HSE06 hybrid DFT run on W2MoTe2SSe3, sheet (remark: doubtful: it includes the strain energy of another functional's geometry) finished: mixing enthalpy ΔH_mix with respect to W₂MoS₃Se₃ and W₂MoTe₃Se₃ in the same 2D structure = 1.011 meV atom⁻¹